DFT results

## a free-standing (101) film of 8 cation layers cut from polar orthorhombic (Pca21) Hf0.5Zr0.5O2, polar axis c, Hf and Zr in alternate planes, with 1 × (F⁻ added on the positive face and H⁺ added on the negative face) per 37 Å² cell
r2SCAN+rVV10 results
remark: not checked against measurements
⟨d_bond⟩ in cation layer 1 from the P+ face: 2.065 Å
⟨d_bond⟩ in cation layer 2 from the P+ face: 2.161 Å
⟨d_bond⟩ in cation layer 3 from the P+ face: 2.152 Å
⟨d_bond⟩ in cation layer 4 from the P+ face: 2.142 Å
⟨d_bond⟩ in cation layer 5 from the P+ face: 2.141 Å
⟨d_bond⟩ in cation layer 6 from the P+ face: 2.139 Å

## vacuum-separated ZrO2 (101) slab containing 7 cation planes and constructed from the non-centrosymmetric orthorhombic structure (space group Pca2_1), polar axis ∥ c, adsorbate-free
r2SCAN+rVV10 results
remark: not checked against measurements; it may have no barrier to the lower form; only metastable
⟨d_bond⟩ in cation layer 1 from the P+ face: 2.039 Å
⟨d_bond⟩ in cation layer 2 from the P+ face: 2.130 Å
⟨d_bond⟩ in cation layer 3 from the P+ face: 2.128 Å
⟨d_bond⟩ in cation layer 4 from the P+ face: 2.129 Å
⟨d_bond⟩ in cation layer 5 from the P+ face: 2.145 Å
⟨d_bond⟩ in cation layer 6 from the P+ face: 2.121 Å

## a free-standing (110) film of 8 cation layers cut from monoclinic (P21/c) HfO2, with 5 H2O taken up on each face per 38 Å² cell
r2SCAN+rVV10 results
remark: not checked against measurements
mean nearest-neighbor cation–anion distance in cation layer 1 from the surface (two-face average): 2.118 Å
mean nearest-neighbor cation–anion distance in cation layer 2 from the surface (two-face average): 2.123 Å
mean nearest-neighbor cation–anion distance in cation layer 3 from the surface (two-face average): 2.126 Å
mean nearest-neighbor cation–anion distance in cation layer 4 from the surface (two-face average): 2.126 Å